1. Mo(110) (bare) versus SiOCH, represented by methylated amorphous SiO₂ with 2.8 Si–CH₃ and 1.4 OH per nm², initial uptake of bis(ethylcyclopentadienyl)ruthenium after the inhibitor butylphosphonic acid (100 Pa; a layer with a one-molecule gap in each cell wherever it stays, which leaves SiOCH with none), precursor at 10 Pa: transition-state theory on r2SCAN+rVV10 (no better than guessing on published processes) (remark: this method missed its lab check on sticking probabilities; first steps on ideal surfaces, not a film's selectivity; one patch of a glass that a learned potential made; the limits are for a further step that takes 1 s or no time; the slab may have a lower form; this approach missed its lab check on selectivity; uptake on Mo(110) may be too low; uptake on SiOCH may be too high) lower bound on the uptake rate on Mo(110) relative to that on SiOCH at 150 °C, as log10 -26.8, upper estimate of log10 of the uptake rate on Mo(110) relative to SiOCH at 150 °C -22.8